antipolar Pbca phase of HfO₂ with Sr and Ta substituted on 3.12% and 6.25% of the cation sites, respectively, fully relaxed, single Hf₂₉Ta₂SrO₆₄ SQS / r2SCAN+rVV10 (remark: not checked against measurements) / shortest lattice parameter of the pseudocubic cell: 5.000 Å / intermediate pseudo-cubic cell parameter: 5.059 Å / largest of the three pseudocubic cell lengths: 5.226 Å
molybdenum monocarbide (P6̄m2), W_Mo / RPBE on r2SCAN geometries (remark: not checked against measurements) / heat of solution of tungsten (references: bulk W and bulk Mo): -0.03 eV
gas-phase ligand exchange between Ti(CH₃)₂F₂ and Al(CH₃)₃ to form Ti(CH₃)₃F and Al(CH₃)₂F / ωB97X-D3(BJ) / Ti–F bond distance (reacting bond, first reactant): 1.76 Å / MBO(Ti–F) for the reacting bond in the first reactant: 0.95 / Hirshfeld partial charge on the Ti atom of the first reactant: 0.66 e / r(Al-C) for the reacting bond of reactant 2: 1.96 Å / Al–C Mayer bond order in the second reactant (reacting bond): 1.05 / Hirshfeld atomic charge q(Al) in the second reactant: 0.59 e
bare AlN(10-10), ordered monolayer of the sulfonic acid C12H26O3S (R-SO3H → RSO3* + H*, R = dodecyl, H* on a surface anion), 2.59 molecules per nm², 2 per cell / rev-vdW-DF2 (remark: this kind of calculation missed its lab check; such tilts were far too large) / average tail tilt angle from the surface normal: 61 deg
bare Ru(0001), one impact of a neutral 50 eV Ar atom, incident along the normal, on a line that passes 1.49 Å from Ru at the top and 1.54 Å from Ru at the top, slab at 0 K, at the moment of the greatest force on the projectile / r2SCAN+rVV10 on r2SCAN geometries (remark: not checked against measurements; one trajectory, not a mean) / system potential energy measured from that of the unperturbed target and the free projectile: 20.99 eV
ZB gallium monoarsenide, diffusion of the Hf_Ga-Vac_Ga complex, path: the lowest for long-range travel, charge -2 / DFT-r2SCAN (remark: a rival form or path lies close; this method missed its lab check) / volume of migration, defined as +∂Em/∂p: 1.9 Å3 / dE_m/dε for in-plane biaxial strain, (001) plane (ε > 0 in tension, min. over orientations): -53 meV/% / rate of change of the diffusion barrier with equibiaxial tensile strain in the (001) plane, highest value over orientations: 41 meV/% / lower limit over orientations of the slope of hopping barrier versus tensile strain, uniaxial loading along [110]: -37 meV/% / (∂Em/∂ε)_max over orientations, uniaxial stress along [110], tension positive: 43 meV/%
a single Fe adatom on bare NiAl(110) / RPBE (remark: the same calculation in r2SCAN+rVV10 missed its lab check on metal adatoms) / Ead, free-atom reference (negative for exothermic adsorption): -2.882 eV
clean InP(110) slab, reaction In(CH3)3(g) → In(CH3)2* + CH3* (dissociative adsorption; In(CH3)2 goes to the P atom and CH3 to the In atom) at two top atoms that face each other across a trough (bare In and bare P), simulation cell of area 1.47 nm² / r2SCAN+rVV10 / zero-point correction to the adsorption energy of the unreacted molecule: 0.01 eV / ZPE correction to the reaction energy, separated reactants to product: 0.01 eV